DFT results

The reaction Ru(tmm)(CO)3 → Ru(tmm)(CO)2* + CO (Ru(tmm)(CO)3 = tricarbonyl(trimethylenemethane)ruthenium) at a full inhibitor layer of tris(dimethylamino)(methyl)silane (bound by SiMe(NMe2)3 + H* → SiC5H15N2* + C2H7N; 1.4 per nm²) on non-crystalline SiO₂ with 4.1 surface OH groups per square nanometer (1.45 nm² surface unit cell) was studied in r²SCAN+rVV10 (remark: one patch of a glass that a learned potential made; the slab has a lower form), where its d(Ru–O) of the reacting pair at the TS equals 2.89 Å and its d(Ru–C) of the reacting pair at the TS equals 2.96 Å. Within r²SCAN+rVV10, the reaction RuO4 → RuO3* + O* at a full inhibitor layer of thiophene (bound by thiophene → C4H4S*; 2.5 per nm²) on bare Ru(0001) (1.57 nm² cell) (remark: an unconfirmed saddle) is found to have a reacting Ru-O distance at the transition state (shorter of two) of 1.97 Å and a reacting Ru-O distance at the transition state (longer of two) of 2.38 Å.